First-principles data

| formula | symmetry | theory | energy of the top of the occupied d states [eV] |
|---|---|---|---|
| rhombohedral Pd3Se2 | No. 155 | DFT-r2SCAN | -1.33 |
| monoclinic Pt5B2 | No. 15 | DFT-r2SCAN | -1.26 |